[DFT-r2SCAN] Ti2YKO6 in P4/mmm: formation energy = -3.32 eV per atom
[PBE+D3(BJ)] SbVTe4 in Pmn21, ε_biax = -3% in the (001) plane: average volume per atom = 25.8 Å3/atom